Q: What does PBE give for Ga<sub>2</sub>AlP<sub>2</sub>As (space group Cm, #8) (remark: doubtful)?
A: The CBM effective mass is 0.36 m0.

Q: What does r2SCAN give for CuRu (space group P4/mmm, #123) (remark: doubtful: it includes the strain energy of another functional's geometry)?
A: The mixing energy relative to Cu and Ru in the Fm-3m structure is 319.1 meV per atom.

Task: estimate the PBEsol result for the (100) surface of Li<sub>2</sub>ScInO<sub>4</sub> (space group I-4m2, #119) (6.4 Å thick film).
Answer: ⟨d<sub>NN</sub>⟩ 2.085 Å, height difference between the highest and lowest nuclei in the film 4.605 Å and minimum distance between any two atoms 2.015 Å

Q: What does PBEsol give for the (111) surface of Cs2SnI6 (space group Fm-3m) (20.0 Å film)?
A: The ⟨d<sub>NN</sub>⟩ is 3.121 Å, the height difference between the highest and lowest nuclei in the film is 16.66 Å and the minimum distance between any two atoms is 2.858 Å.